- GeSiO₄ [C222₁], (110) face, t_film = 10.1 Å: HSE06@PBE ionisation energy 9.75 eV
- Co₂Ir [Immm], (100) face, t_film = 3.9 Å: PW91 (remark: doubtful) electronic DOS in a window of about ±0.2 eV centered on the Fermi energy 2.426 states/eV per atom
- Al₃AsSb₂ [Imm2], (010) face, t_film = 6.3 Å: DFT (LDA) ionisation energy 5.32 eV
- wurtzite GaAs [P6₃mc]: PBE+D3 computed direct gap E_g,dir 0.356 eV [measured: GaAs (cubic, F-43m): band gap = 1.42 eV (direct)]
- Ga₃CaSi [I4mm], (100) face, t_film = 6.8 Å: DFT-PBE surface energy per unit area 0.51 J/m²
- 3R-WS2 [R3m]: HSE06@PBE computed E_g 1.37 eV [measured: optical gap = 2.07 eV (3R)]
- Zn₅S₂Se₂Te [I4̄m2]: SevenNet-l3i5+D3(BJ) (machine-learned potential) bulk modulus 68 GPa
- Ge₅Si₃ [Cm], P_Ge (site 3 of 5), 1-in-20 replacement: DFT-PBE (remark: doubtful) energy of substitution 0.18 eV
- Ti3Ta3Al2C4 [P-3m1], Zr substituting for Ta (6-fold site), 1 in 12: DFT-PBE electronic DOS in a window of about ±0.4 eV centered on the Fermi energy 0.309 states/eV per atom
- MoWS₃Te [P3m1], S_Mo[0], 24 atoms per supercell, pure elements as reference: PBE+D3(BJ) formation energy 5.84 eV
- PdNi2 [P-3m1]: DFT-PBE net magnetic moment μ 0.55 μ_B/atom
- CdSnS2 [R3m]: HSE06@PBE computed E_g 0.51 eV
- InScN₂ [R3̄m], V_Sc[0], 28-site supercell: DFT-PBEsol (remark: doubtful) total magnetization of the cell 0.299 μ_B, largest single-site spin moment (m_max) 0.021 μ_B
- NbZr₂N₃ [Immm]: PET-OMat-S (machine-learned potential) formation energy -1.53 eV per atom
- TaBiN₂S [P6̄m2], Cd_Bi, 1-in-6 replacement: DFT-r2SCAN cell length a 3.579 Å, cell parameter along the c axis 13.97 Å, average distance from the dopant site to its 3 nearest neighbors 2.355 Å, volume change per atom -0.805 %
- In₂PO₅ [P1̄], N_O (site 1 of 5), 1-in-20 replacement: DFT-PBEsol computed largest energy gap near the Fermi level 1.087 eV, computed HOMO-LUMO energy gap ΔE_HL 0.335 eV